freestanding Hf$_{0.5}$Zr$_{0.5}$O$_2$ membrane with (100) faces and 8 cation layers, derived from the tetragonal P42/nmc polymorph, Miller indices referred to a 3.6 × 3.6 × 5.2 Å cell, alternating Hf and Zr planes, 3 O adsorbed as peroxide per 37 Å² cell on each surface
functional: r2SCAN+rVV10
remark: not checked against measurements; it may have no barrier to the lower form; only metastable
mean cation–anion bond length in cation layer 7 (numbered from the higher-vacuum-level side): 2.139 Å
mean cation–anion bond length in cation layer 8 (numbered from the higher-vacuum-level side): 2.145 Å